Calculated properties

Al(C2H5)2Cp adsorbed on Al/Cu-terminated θ-CuAl2(101) by rev-vdW-DF2 -> zero-point energy change on adsorption -0.03 eV, net Bader charge on the adsorbate -0.23 e, work function change on adsorption (one adsorbate per 1.88 nm²) -0.20 eV, highest harmonic wavenumber of the adsorbate 3137 cm-1
tetragonal P42/nmc HfO2 co-doped with La on 3.12% of cation sites and H on 1.56% of anion sites, σ = 0, single SQS configuration, Hf31LaO63H by DFT-r2SCAN (remark: not checked against measurements; the tetragonal cell is distorted, and is tetragonal only on average; the cell is held, and may deform if free) -> mean optical permittivity 4.72
Mn-for-Si substitution at the (101) twin interface in TiSi2 with the C54 structure, boundary solute density of one atom per 0.80 nm², a, b and c assigned from shortest to longest axis by DFT-r2SCAN (remark: not checked against measurements; the host has moments that may be an artifact) -> Rice-Wang change in the work of separation per solute atom (negative if embrittling) (solute left where the cleavage finds it) -0.60 eV, change in the work of separation per area (solute left where the cleavage finds it) -0.12 J/m², free-surface segregation energy from a substitutional site in bulk TiSi2 (negative if bound) (solute left where the cleavage finds it) -1.38 eV
rocksalt MgO with 1 Ti_Mg and 2 Li_Mg per 16 f.u., lowest-energy configuration located, stress-free, space-group symmetry I4/mmm, apc ≤ bpc ≤ cpc, clamped single domain at 0 K by r2SCAN+rVV10 with PBEsol's Born charges and ε∞ (remark: this method missed its lab check; r2SCAN+rVV10 misses the rise in permittivity seen in real (Be,Mg)O films) -> mean static permittivity 12.7, static permittivity along a 12.7, static permittivity along b 12.7, static permittivity along c 12.7
amorphous In-Ga-Zn oxide (In:Ga:Zn = 1:2:1), O atom (bonded to 2 In and 2 Ga; 3.06 Å from the defect) at interstitial H (charge +1; as a hydroxyl; nearest metals Ga at 2.5 Å, Ga at 2.5 Å, Zn at 2.9 Å, In at 3.0 Å and In at 4.0 Å) by DFT-r2SCAN (remark: such values missed their lab check; a learned potential made the glass; includes a lasting rearrangement of the glass) -> quadrupole coupling C_Q of ¹⁷O -2.86 MHz, field-gradient asymmetry η 0.63
monoclinic ZrO2 [P21/c], Ge on Zr's site next to N on O's site, charge 0, spin 1/2, on the O site with 3 Zr at a mean 2.09 Å, about C1 symmetry, nucleus: Ge with 5 O at 1.86 to 2.07 Å and 1 N at 1.93 Å, part of the defect, 1.93 Å from the atom with the most spin by PBEsol on HSE06 geometries (remark: this charge is never the stable one; the isotropic part lacks core polarization) -> isotropic ⁷³Ge hyperfine coupling a 23.0 MHz, axial ⁷³Ge hyperfine coupling b (A∥ = a + 2b) 0.36 MHz
clean Pd(111) single-crystal surface, ordered monolayer of the phosphonic acid C8H19O3P (R-PO(OH)2 → RPO3H* + ½ H2, R = octyl), 3.81 molecules/nm², 1 per cell by rev-vdW-DF2 (remark: r2SCAN+rVV10's magnetism here may be an artefact; without spin, though the layer may be magnetic) -> number of gauche bonds in the tails 0 per cell, mean number of bonds to the surface 2 per molecule, mean bond length from the molecule's O to the surface's Pd 2.14 Å
aluminum nitride [P6_3mc], Al-site Ca at a c-type TSD, [0001] Burgers vector, [0001] line, energetically preferred core among those found, defect–defect distance along the line 10.0 Å by DFT-r2SCAN (remark: this method missed its lab check in Si) -> binding energy to the dislocation (positive if they attract, charge -1) 4.21 eV, binding energy to the dislocation (positive if they attract, charge 0) 5.23 eV
amorphous HfSiO4, reaction Si-O + CH3OH → Si-OCH3 + H-O of one molecule with one Si-O bond, at one 1.63 Å bond picked as typical, with the attacked Si bonded to 4 O, and the leaving O to 1 Si and 1 Hf at an angle of 137° to the bond, before the molecule comes by r2SCAN+rVV10 (remark: a learned potential made the glass) -> Bader charge of the attacked Si 3.24 e, Bader charge of the leaving O -1.51 e
bare, unpassivated (10-10) GaN, F atom (bonded to W, and to Ga of the surface; F-W 2.17 Å, F-surface Ga 1.92 Å) of intact adsorbed WF6, adsorption density 1.01 nm⁻² by HSE06 ΔSCF on r2SCAN+rVV10 geometries (remark: its lab check passed, but had no case like this; partly dissociated, with a bond stretched by over 18%) -> core-level F 1s binding energy (from the vacuum level of the adsorbate-free surface, calibrated to one measured line) 689.98 eV
beta-silicon nitride, P incorporated on the Si sublattice neighboring Ge incorporated on the Si sublattice, charge 0, spin 1/2, about C1 symmetry, nucleus: P with 4 N at 1.57 to 1.67 Å, part of the defect, 3.07 Å from the atom with the most spin by r2SCAN on HSE06 geometries (remark: this charge is never the stable one; the isotropic part lacks core polarization) -> isotropic ³¹P hyperfine coupling a 170 MHz, axial ³¹P hyperfine coupling b (A∥ = a + 2b) 19.6 MHz
GaAs (F-43m) with Zr on 1.56% of the Ga sites (3.4×10²⁰ cm⁻³), periodic array of neutral dopants, at the undoped r2SCAN lattice, no spin-orbit coupling by DFT-r2SCAN (remark: the same calculation in HSE06 missed its lab check; dopant states pin the Fermi level, so the carrier count is an estimate) -> rise of the absorption edge (undoped host with as many electrons in rigid bands) 0.193 eV, optical effective mass (undoped host with as many electrons in rigid bands) 0.104 m_e, unscreened plasma energy (undoped host with as many electrons in rigid bands) 0.302 eV
low quartz (silicon dioxide), As incorporated on the Si sublattice neighboring Al incorporated on the Si sublattice, most stable geometry for each charge state by DFT-r2SCAN (remark: the pair may not be bound; not checked against measurements) -> lowest principal value of the elastic dipole (positive if it expands the crystal) (charge -2, Fermi level at the valence band top) -1.0 eV, middle principal value of the elastic dipole (positive if it expands the crystal) (charge -2, Fermi level at the valence band top) 4.2 eV, highest principal value of the elastic dipole (positive if it expands the crystal) (charge -2, Fermi level at the valence band top) 15.8 eV
SiO2 on the (001) surface of Si0.75Ge0.25 constrained in plane to the silicon lattice, Si atom (bonded to 1 O at 1.68 Å, 2 Si at 2.34 to 2.46 Å and 1 Ge at 2.44 Å; 1.4 Å from the defect's centre; 0.9 Å into the amorphous SiO2 from the interface) at an O vacancy (charge 0; 1.8 Å into the amorphous SiO2 from the interface) in a stack by PBEsol ΔSCF on HSE06 geometries (remark: atoms' shifts narrowly missed their lab check; one small model of the interface; the alloy is an ordered stand-in; the frozen core made Si's shifts 12% too large in test molecules; includes this model's interface dipole) -> core-level Si 2p binding-energy shift (relative to the mean line inside the Si0.75Ge0.25 without the defect) 1.03 eV, initial-state part of the Si 2p shift (relative to the mean line inside the Si0.75Ge0.25 without the defect) 0.62 eV, final-state (screening) part of the Si 2p shift (relative to the mean line inside the Si0.75Ge0.25 without the defect) 0.41 eV
tantalum hemicarbide [P-3m1], N_{i} diffusion, 3D migration, highest saddle point, N with 6 Ta neighbours, host C atoms relaxed off-site by DFT-r2SCAN -> Bader charge of N -1.77 e, Bader volume of N 10.0 Å³
hydroxylated m-HfO2(-111) with 2.3 terminal OH, 2.3 bridging OH and 2.3 H2O per nm², C atom (in C4H10AlO; bonded to H, O and 2 C) of the adsorbed product of the step O-H* + AlMe2(OiPr) → O-AlMe(OiPr)* + CH4, adsorption density 0.76 nm⁻² by r2SCAN+rVV10 (remark: the product may have lower forms) -> bond length C-H 1.10 Å, bond length C-O 1.44 Å, bond length C-C 1.52 Å, height above the adsorbate-free surface's top heavy atom 1.0 Å
amorphous Ga2O3, O atom (bonded to 3 Ga; 3.89 Å from the defect) at an O vacancy (charge 0; the missing O was bonded to 3 Ga; nearest metals Ga at 1.4 Å, Ga at 1.8 Å, Ga at 2.2 Å, Ga at 2.8 Å and Ga at 3.0 Å) by DFT-r2SCAN (remark: not checked against measurements; a learned potential made the glass; with the core hole its sign may differ) -> initial-state O 1s binding-energy shift (relative to its element's mean in the defect-free film) -0.10 eV, initial-state O 1s binding-energy shift (relative to the same atom without the defect) 0.04 eV
IrSi [Pnma], Zr migration by the vacancy mechanism, on Ir's site, paired with a vacancy of Ir, axes b < a < c by DFT-r2SCAN (remark: not checked against measurements; activation energies built on it missed their lab check) -> migration barrier (along [010]) 2.31 eV, upper bound on the migration barrier (in all three dimensions) 3.24 eV, top of the highest hop in which the guest moves (above the lowest guest-vacancy pair) 2.31 eV
added W atom in a-SiCN:H (H content 21 at.%), EF − E_VBM = Eg/2 by HSE06 on r2SCAN geometries (remark: not checked against measurements; the glass is a bond-switching model; no lower charge was tried; the guest binds to a flaw of the glass in some cells) -> most stable charge state 0.00 e
polar orthorhombic Hf0.5Zr0.5O2 (space group Pca2_1) with 3.12% of the cations replaced by La and 1.56% of the anions replaced by H, fully relaxed at zero stress, one Zr16Hf15LaO63H special quasirandom structure, uniform switching path that exchanges the polar and spacer layers by HSE06 on r2SCAN+rVV10 geometries (remark: not checked against measurements; may be too low, as this method's own top may lie elsewhere; another path to the same state is lower) -> switching barrier 48.9 meV per formula unit
WZ Al0.67Sc0.33N(0001) between (0001)-oriented ruthenium plates with no voltage across them, 8 cation planes thick, ordered alloy with zigzag chains of the rarer cation, hcp Ru strained to fit the film, abrupt single-domain model, with 1/3 N removed for each outermost cation at its top interface, polarized toward the top interface by LDA on r2SCAN+rVV10 geometries (remark: not checked against measurements) -> shift of the top interface's electron barrier from the stoichiometric interface's -0.85 eV
tantalum metal [Im-3m], random distribution of Zr on the Ta sublattice, concentration of 3.0 per 100 host sites by DFT-PBEsol -> density 16.8 g/cm³, volume change from the perfect crystal with as many sites (uncertain by 0.5 points or more) 0.6 %
uncovered (111) face of iridium, band of the symmetric Si-C stretch of CH3 bonded to Si (one mode per cell) at the reacting site before the step SiMe3* → SiMe2* + Me* (earlier: SiMe3(NMe2) dissociates at its bond to NMe2), simulation cell of 1.0 nm² by rev-vdW-DF2 (remark: such values missed their lab check in r2SCAN+rVV10) -> harmonic wavenumber 597 cm-1
ordered PbZr0.5Ti0.5O3 [R3m], Pt incorporated on the Ti sublattice, chemical potentials referenced to the elemental phases by rev-vdW-DF2 with HSE06 band edges (remark: not checked against measurements) -> formation energy with Fermi level in mid gap 8.05 eV, most stable charge with Fermi level in mid gap 0.00 e
uncovered (0001) face of cobalt, surface Co atom (bonded to 9 Co, and to Cl of the adsorbate; 0.2 Å above the adsorbate-free surface's top heavy atom; one of 3 alike) beside intact adsorbed AlCl3, adsorption density 1.19 nm⁻² by r2SCAN ΔSCF on r2SCAN+rVV10 geometries (remark: its lab check passed, but had no case like this; at best metastable, as a reacted form is lower; about the mean of a spin-split line) -> core-level Co 2p3/2 binding-energy shift (relative to the substrate's own line) -0.17 eV, initial-state part of the Co 2p3/2 shift (relative to the substrate's own line) -0.17 eV, final-state (screening) part of the Co 2p3/2 shift (relative to the substrate's own line) 0.00 eV
a-InZnO (In:Zn = 1:2), O atom (bonded to 1 In and 3 Zn; 3.64 Å from the defect) at interstitial H (charge -1; as H on metal; nearest metals Zn at 1.8 Å, In at 2.0 Å, In at 2.1 Å, Zn at 2.9 Å and Zn at 2.9 Å) by DFT-r2SCAN (remark: not checked against measurements; a learned potential made the glass; usually not the lowest form at this charge; includes a lasting rearrangement of the glass; without the cell's charged background, about 0.2 eV higher per unit of positive charge; with the core hole its sign may differ) -> initial-state O 1s binding-energy shift (relative to its element's mean in the defect-free film) 0.05 eV, initial-state O 1s binding-energy shift (relative to the same atom without the defect) -0.25 eV
the reaction RhCl(CO)2* → Rh(CO)2* + Cl* on Al/Rh-terminated RhAl(110) precovered with 3.0 CH3CH(CH2)CH3 per nm², 1.01 nm² cell by harmonic transition-state theory on rev-vdW-DF2 (remark: this method missed its lab check on clean surfaces' barriers; may be too fast, as any rise to the separated fragments isn't counted) -> log10 of the forward rate constant in s⁻¹ (200 °C) 12.6, log10 of the forward rate constant in s⁻¹ (300 °C) 12.8, log10 of the forward rate constant in s⁻¹ (400 °C) 13.0, log10 of the reaction probability per collision from the gas (300 °C, if the layer doesn't block it) 0.0
magnesia, Ti incorporated on the Mg sublattice neighboring N incorporated on the O sublattice, most stable geometry for each charge state by DFT-HSE06 (remark: not checked against measurements) -> lowest principal value of the elastic dipole (positive if it expands the crystal) (charge +1, Fermi level at the valence band top) 2.6 eV, middle principal value of the elastic dipole (positive if it expands the crystal) (charge +1, Fermi level at the valence band top) 2.7 eV, highest principal value of the elastic dipole (positive if it expands the crystal) (charge +1, Fermi level at the valence band top) 2.7 eV
bare rutile GeO2(110), reaction Ge* + Hhfac(g) → Ge(hfac)* + H* (on O) at a top Ge atom (originally bonded to 5 O), 1.43 nm² cell by r2SCAN+rVV10 (remark: not checked against measurements; sensitive to the slab's thickness) -> reaction energy of the ligand's uptake -2.52 eV
Si vacancy near the interface of nitridated SiO2 with the polar faces of 4H-SiC, 3.8 Å into the 4H-SiC from interface 2, the C face, (000-1), of 4H-SiC against nitrided SiO2, at a site bonded to 4 C by DFT-r2SCAN (remark: one site in one model; shallow levels aren't counted; the defect moves or rebonds away from this site; its rebonding leaves an atom further out short of a bond) -> stable charge with the Fermi level at the VBM of 4H-SiC 2 e, stable charge with the Fermi level at the CBM of 4H-SiC -3 e
W [Pm-3n], Br trapped at a vacancy, the lowest of the inequivalent W sites, vacancies in equilibrium, under 1 bar each of HBr and H2, if no compound forms by r2SCAN+rVV10 on rescaled r2SCAN geometries (remark: not checked against measurements) -> log10 of the solubility in Br atoms per host atom (100 °C) -79.0, log10 of the solubility in Br atoms per host atom (400 °C) -45.9, log10 of the solubility in Br atoms per host atom (800 °C) -30.4
Si(110) with adsorbed H covering the rest of the surface, band of the antisymmetric C-H stretch of CH3 bonded to Si (2 modes per cell) at the reacting site after the step SiH3CH3(g) → SiH3* + CH3* (at two bonded surface atoms (bare Si and bare Si)), simulation cell of 1.3 nm² by DFT-PBEsol (remark: not checked against measurements; the product may have lower forms; rough, from few k-points) -> infrared intensity (per cell, summed over both in-plane directions) 1.4 km/mol